First-principles data

We ran r2SCAN-L on SbTe5 in P2/m, No. 10 and found that its formation energy from the elements is 0.02 eV/atom.
We ran MACE-MPA-0 (machine-learned potential) on GeZr2C3 in P3m1 and found that its formation energy from the elements is 0.06 eV/atom.
We ran SevenNet-l3i5 (machine-learned potential) on MgCu2GeS2Te2 in Fmm2, No. 42 and found that its formation energy from the elements is -0.40 eV/atom.
When the V-Ag compound V3Ag in Cmmm, No. 65 is calculated with r²SCAN, the formation energy from the elements is 0.15 eV/atom.
When lanthanum manganese silicide (LaMnSi) in P4/nmm, No. 129 is calculated with GGA-PBEsol, the formation energy from the elements is -0.51 eV/atom.
We ran rMS-RPBEl on silver niobium selenide (Ag3NbSe4) in P-43m, No. 215 and found that its formation energy from the elements is -0.41 eV/atom.
We ran optB86b-vdW on rubidium lithium zinc telluride (RbLiZnTe2) in P3m1, No. 156 and found that its formation energy from the elements is -0.83 eV/atom.
We ran optB88-vdW on Pb2CdSnTe4 in P4mm and found that its formation energy from the elements is -0.41 eV/atom.
We ran MACE-MPA-0 (machine-learned potential) on Al3InSbAs3 in Pm, No. 6 and found that its formation energy from the elements is -0.33 eV/atom.
We ran HSE on barium magnesium selenide (BaMgSe2) in P63/mmc, No. 194 and found that its formation energy from the elements is -1.73 eV/atom.
We ran GGA-PBEsol on the La-Ga-Al compound LaGa3Al in I4mm, No. 107 and found that its formation energy from the elements is -0.49 eV/atom.
We ran DFT-LDA on magnesium vanadium aluminum carbide (MgV4AlC2) in P-6m2, No. 187 and found that its formation energy from the elements is -0.43 eV/atom.